compound & symmetry & system & theory & result \\
\hline
(112̄0)-oriented BaAlSnH surface & No. 156 & slab thickness = 9.1 Å & r²SCAN & surface energy 0.78 J/m² \\
ZnGeSn₂O₆ & No. 146 & Al incorporated on the Zn sublattice, sublattice concentration 1/4 & r²SCAN & lattice constant a 5.414 Å; lattice constant c 14.31 Å; mean distance from the doped site to its 6 nearest neighbours 1.951 Å \\